[DFT (r2SCAN)] TiSi2 in Cmcm, free-standing [100] NW (diameter 0.78 nm), Ti4Si8 per period, 12 atoms in total: proportion of bulk bonds up to 3.1 Å long missing from the unrelaxed as-cut structure = 31 %, proportion of under-coordinated atoms in the unrelaxed, as-cut geometry = 83 %